Computed values

Q: What does DFT-HSE06 give for Li substituting for Mg in MgLa2Pd3As4 [P-4m2] (1 in 4)?
A: The density of states within about 0.4 eV of the Fermi level is 0.274 states/eV per atom.

Task: estimate the DFT-PBEsol result for trigonal PtNiAl3 [P3m1].
Answer: density of states within about 0.4 eV of the Fermi level 0.235 states/eV per atom

Task: estimate the DFT-HSE06 result for hexagonal Zr2Fe3Ge [P6_3/mmc].
Answer: density of states within about 0.4 eV of the Fermi level 0.454 states/eV per atom, spin polarisation near the Fermi level -18.70 % and largest spin moment on one atom 2.857 μB

Q: What does HISS give for As on the Al site (As(Al)) (next to 1 N) in rhombohedral Al8C3N4 [R-3m] (1 in 24)?
A: The density of states within about 0.4 eV of the Fermi level is 0.105 states/eV per atom.

Q: What does rev-vdW-DF2 give for Ga on the Si site (Ga(Si)) (next to 3 C and 1 Si) in rhombohedral Ge2SiC [R3m] (12.5% Ga)?
A: The density of states within about 0.4 eV of the Fermi level is 0.119 states/eV per atom.

Task: estimate the DFT-r2SCAN result for the neutral Sr vacancy (V(Sr)) in tetragonal SrFe2PAs [I4mm] (25-atom cell).
Answer: density of states within about 0.4 eV of the Fermi level 0.726 states/eV per atom

Task: estimate the DFT-r2SCAN result for La on the Sr site (La(Sr)) in cubic ordered Ba0.5Sr0.5Al2 [F-43m] (1 in 4).
Answer: density of states within about 0.4 eV of the Fermi level 0.466 states/eV per atom

Q: What does vdW-DF3-opt2 give for Ag on the Cu site (Ag(Cu)) in tetragonal Rh3Cu [I4/mmm] (25% Ag)?
A: The density of states within about 0.4 eV of the Fermi level is 1.518 states/eV per atom.

Task: estimate the vdW-DF-cx result for a neutral Ti-on-Pt antisite (Ti(Pt)) (next to 2 Pt, 8 Si and 4 W) in tetragonal TiWPt2Si4 [P4/mmm] (32-atom cell).
Answer: density of states within about 0.4 eV of the Fermi level 0.565 states/eV per atom

Q: What does DFT (LDA) give for a substitutional Pd impurity (Pd(Nb)) in body-centered cubic Nb (1 in 32)?
A: The density of states within about 0.4 eV of the Fermi level is 1.341 states/eV per atom.

Task: estimate the DFT-PBEsol result for Na on the Ca site (Na(Ca)) (site 2 of 3) in tetragonal ordered Sr0.5Ca2.5Mg2 [P4/mmm] (1 in 20).
Answer: density of states within about 0.4 eV of the Fermi level 0.955 states/eV per atom

Task: estimate the DFT-r2SCAN result for orthorhombic ordered Zr0.5Ti1.5Ge [Fmm2].
Answer: density of states within about 0.4 eV of the Fermi level 0.948 states/eV per atom

Task: estimate the rev-vdW-DF2 result for a neutral Ag vacancy (10-fold site) in SrAg8Ga4 [C2/m] (26-atom cell).
Answer: density of states within about 0.4 eV of the Fermi level 0.327 states/eV per atom

Task: estimate the SCAN result for a neutral H interstitial defect (H(i)) in tetragonal YScNb2Ge2 [P4mm] (24-atom cell).
Answer: density of states within about 0.4 eV of the Fermi level 0.643 states/eV per atom

Task: estimate the HSE06+D3(BJ) result for W3VS7Se [Pm].
Answer: density of states within about 0.4 eV of the Fermi level 0.198 states/eV per atom

Task: estimate the DFT-HSE06 result for a neutral H interstitial defect (H(i)) in tetragonal Zr2NbSi2 [P4/mbm] (30-atom cell).
Answer: density of states within about 0.4 eV of the Fermi level 0.317 states/eV per atom